ThSi2-type YSi2 (I41/amd, #141), Sb_Si, substitution level 1/36 by HSE06 -> electronic density of states near the Fermi level (within about 0.4 eV) 0.326 states/eV per atom
La2Ti3MnB4 (C222) by GGA-PBEsol -> electronic density of states near the Fermi level (within about 0.4 eV) 0.912 states/eV per atom, E_mix (ref. LaMn2B2 and LaTi2B2, both I4/mmm) 30.54 meV/atom
CaIr2Ge2 (I4/mmm) by HSE06 -> electronic density of states near the Fermi level (within about 0.4 eV) 0.233 states/eV per atom
PdNb3Ti4 (Pmmm, #47), neutral V_Nb (site 2 of 2), calculated in a cell of 32 atoms by HSEsol -> electronic density of states near the Fermi level (within about 0.4 eV) 0.986 states/eV per atom
HfTi3C2N2 (R-3m), S substituting for N, 1 in 8 by HSE06 -> electronic density of states near the Fermi level (within about 0.4 eV) 0.221 states/eV per atom
TiWHf2C4 (R3m, #160) by GGA-PBEsol -> electronic density of states near the Fermi level (within about 0.4 eV) 0.258 states/eV per atom
InRuMg2 (P63/mmc, #194), Pb_In, substitution level 1/8 by HSE06 -> electronic density of states near the Fermi level (within about 0.4 eV) 0.422 states/eV per atom
NbCo3 (P3m1) by GGA-PBEsol (remark: not the ground state) -> electronic density of states near the Fermi level (within about 0.4 eV) 1.421 states/eV per atom, spin polarisation near the Fermi level -15.53 %, highest spin magnetic moment among all atomic sites 1.095 μB
W4Fe6V6Zr7Hf (R3m, #160) by r²SCAN -> electronic density of states near the Fermi level (within about 0.4 eV) 0.987 states/eV per atom, spin polarisation near the Fermi level 13.56 %, highest spin magnetic moment among all atomic sites 2.447 μB, E_mix (ref. Zr4V3Fe3W2 and Hf4V3Fe3W2, both R-3m) 0.396 meV/atom
ZrNiCuSi2 (I-4m2), Y substituting for Zr, 1 in 5 by HSE06 -> electronic density of states near the Fermi level (within about 0.4 eV) 0.234 states/eV per atom
WNbS3Se, sheet by HSE06 -> electronic density of states near the Fermi level (within about 0.4 eV) 0.289 states/eV per atom
TiNb2Hf2C5 (R-3m, #166), Zr_Hf, x_Zr = 16.7% by GGA-PBEsol -> electronic density of states near the Fermi level (within about 0.4 eV) 0.263 states/eV per atom
Zn3ZrY2 (P-3m1, #164), neutral Zr_Y, calculated in a cell of 36 atoms by BEEF-vdW -> electronic density of states near the Fermi level (within about 0.4 eV) 0.933 states/eV per atom
AlZn3Cu4Ca2 (P-4m2, #115), neutral Cu_Zn (5-fold site), calculated in a cell of 30 atoms by HISS -> electronic density of states near the Fermi level (within about 0.4 eV) 0.334 states/eV per atom
Mg5Pt3 (I4/mcm) by GGA-PBEsol -> electronic density of states near the Fermi level (within about 0.4 eV) 0.368 states/eV per atom
NbZr2Hf2S10 (P-3m1, #164), neutral V_S (site 3 of 5), calculated in a cell of 45 atoms by rVV10 -> electronic density of states near the Fermi level (within about 0.4 eV) 0.398 states/eV per atom
Heusler FeCo2Si, Rh_Co, substitution level 1/16 by OFR2 -> electronic density of states near the Fermi level (within about 0.4 eV) 0.877 states/eV per atom, spin polarisation near the Fermi level -63.18 %, M_tot per cell 44.41 μB, highest spin magnetic moment among all atomic sites 2.865 μB
La4GeTe3 (Cmmm, #65) by HSE06 -> electronic density of states near the Fermi level (within about 0.4 eV) 0.365 states/eV per atom
InAg2 (P-6m2, #187), Zn_In (site 1 of 3), substitution level 1/16 by r²SCAN+SOC (remark: doubtful) -> electronic density of states near the Fermi level (within about 0.4 eV) 0.244 states/eV per atom
Zr6In2N (Fm-3m), O substituting for N, 1 in 4 by HSE06 -> electronic density of states near the Fermi level (within about 0.4 eV) 0.739 states/eV per atom
Zn2Au5Mn (Pbam, #55), neutral V_Mn, calculated in a cell of 32 atoms by HSE06 -> electronic density of states near the Fermi level (within about 0.4 eV) 0.252 states/eV per atom, spin polarisation near the Fermi level -4.46 %, M_tot per cell 13.69 μB, highest spin magnetic moment among all atomic sites 4.467 μB
Hf4ZrS8Te2 (P3m1), neutral Te vacancy (next to 3 Zr), 45-atom cell by r²SCAN+D3(BJ) -> electronic density of states near the Fermi level (within about 0.4 eV) 0.283 states/eV per atom
MAX-phase InZr2N by r²SCAN -> electronic density of states near the Fermi level (within about 0.4 eV) 0.389 states/eV per atom
Ti4BaS8 (R-3m, #166), neutral V_Ti (site 1 of 2), calculated in a cell of 26 atoms by GGA-PBEsol -> electronic density of states near the Fermi level (within about 0.4 eV) 0.415 states/eV per atom
delta-Cr, Sb_Cr (14-fold site), substitution level 1/32 by HISS -> electronic density of states near the Fermi level (within about 0.4 eV) 0.429 states/eV per atom
In4ZnPd (P4/mmm, #123) by optB88-vdW -> electronic density of states near the Fermi level (within about 0.4 eV) 0.342 states/eV per atom
InCu7 (Fm-3m, #225) by r²SCAN+D3(BJ)-ATM -> electronic density of states near the Fermi level (within about 0.4 eV) 0.255 states/eV per atom
SnPt5Sb (P4/mmm, #123) by rev-vdW-DF2 -> electronic density of states near the Fermi level (within about 0.4 eV) 0.403 states/eV per atom
NbWMo6 (P4/mmm), neutral W vacancy, 32-atom cell by HSE06 -> electronic density of states near the Fermi level (within about 0.4 eV) 0.495 states/eV per atom
δ-Al3Ni2 (P-3m1), Pb substituting for Al (11-fold site), 1 in 18 by r²SCAN+SOC -> electronic density of states near the Fermi level (within about 0.4 eV) 0.257 states/eV per atom
Au6Sr2Ge3 (P31m, #157), Ag_Au (3-fold site), substitution level 1/18 by rev-vdW-DF2 -> electronic density of states near the Fermi level (within about 0.4 eV) 0.394 states/eV per atom
CuPd12Sb3 (P4/mmm, #123), neutral V_Pd (site 1 of 5), calculated in a cell of 32 atoms by BEEF-vdW -> electronic density of states near the Fermi level (within about 0.4 eV) 0.460 states/eV per atom